DFT results

| Compound | Symmetry | Case | Method | Result |
|---|---|---|---|---|
| LuRe₂Si₂ | I4/mmm | - | r²SCAN | net spin moment 0.00 μB/atom |
| LiCa₂NS | P4/mmm | gap: own, wavelength: 589, thickness: 500 | r2SCAN with independent particles and r2SCAN's gap | polarization anisotropy of the absorption onset 1.04 eV; optical absorption coefficient α at 589 nm 1.61 per μm; maximum theoretical power conversion efficiency (PCE) of a solar absorber layer 500 nm thick 24.7 %; ε∞ (IPA) 5.46 |
| CsBOF₂ | Cmc2₁ | - | r²SCAN | volume 16.8 Å^3/atom |
| Rb₂PdAs₂ | Cmcm | - | r2SCAN+rVV10 | volume 29.9 Å^3/atom |
| calcium azide | C2/m | - | r²SCAN | volume 15.2 Å^3/atom |
| Ra₂ZrSe₄ | Pbam | - | r2SCAN, of the electrons alone, at long wavelengths | optical birefringence 0.254; refractive index n 2.533 |
| LiCu₂Al | Fm-3m | - | r²SCAN | ρph(300 K) along the best-conducting direction (r2SCAN) 4.27 μΩ-cm; ρ_max/ρ_min over crystal directions in r2SCAN 1; ρph(77 K) from Ziman's resistivity formula 0.64 μΩ-cm; temperature coefficient of the phonon-limited resistivity at 300 K in r2SCAN 0.378 % per K; Drude mean free time of electrons at 300 K from the r2SCAN functional 15.0 fs; unscreened plasma frequency ωp from the r²SCAN functional 8.74 eV |
| sodium auride | Cmcm | - | r²SCAN | heat of formation -0.27 eV/atom |